orthorhombic carborundum (space group Pbam, No. 55), carriers: holes / a model fitted to full electron-phonon transport (PBEsol, on bands fitted to HSE06's) / best power factor with holes, as a mean over directions, by a model fitted to full matrix elements: 32 μW/(cm K²)
orthorhombic aluminium orthovanadate (space group Cmcm, No. 63), carriers: holes / a model fitted to full electron-phonon transport (PBEsol, on bands fitted to HSE06's) / best power factor with holes, as a mean over directions, by a model fitted to full matrix elements: 7.2 μW/(cm K²)
2H-AuAlO2 (space group P63/mmc, No. 194), carriers: holes / a model fitted to full electron-phonon transport (PBEsol, on bands fitted to HSE06's, with spin-orbit coupling) / best power factor with holes, as a mean over directions, by a model fitted to full matrix elements: 53 μW/(cm K²)
LiPN2 (space group I-42d), carriers: holes / a model fitted to full electron-phonon transport (PBEsol, on bands fitted to HSE06's) (remark: not converged) / best power factor with holes, as a mean over directions, by a model fitted to full matrix elements: 31 μW/(cm K²)
tetragonal Ga2SiTe (space group I-42d, No. 122), carriers: holes / a model fitted to full electron-phonon transport (PBEsol, on bands fitted to HSE06's, with spin-orbit coupling) / best power factor with holes, as a mean over directions, by a model fitted to full matrix elements: 18 μW/(cm K²)
cubic K2Ge2O3 (space group I213, No. 199), carriers: both / a model fitted to full electron-phonon transport (PBEsol, on bands fitted to HSE06's) / best power factor with holes, as a mean over directions, by a model fitted to full matrix elements: 3.5 μW/(cm K²)
hexagonal SrZnOTe (space group P63mc, No. 186), carriers: holes / a model fitted to full electron-phonon transport (PBEsol, on bands fitted to HSE06's, with spin-orbit coupling) / best power factor with holes, as a mean over directions, by a model fitted to full matrix elements: 3.9 μW/(cm K²)
cubic NaBaHgBi (space group F-43m, No. 216), carriers: holes / a model fitted to full electron-phonon transport (PBEsol, on bands fitted to HSE06's, with spin-orbit coupling) (remark: not converged) / best power factor with holes, as a mean over directions, by a model fitted to full matrix elements: 78 μW/(cm K²)
zinc-blende cadmium(II) selenide (space group F-43m, No. 216), carriers: holes / a model fitted to full electron-phonon transport (PBEsol, on bands fitted to HSE06's, with spin-orbit coupling) / best power factor with holes, as a mean over directions, by a model fitted to full matrix elements: 10 μW/(cm K²)
cubic rubidium auride (space group Pm-3m, No. 221), carriers: holes / a model fitted to full electron-phonon transport (PBEsol, on bands fitted to HSE06's, with spin-orbit coupling) / best power factor with holes, as a mean over directions, by a model fitted to full matrix elements: 4.6 μW/(cm K²)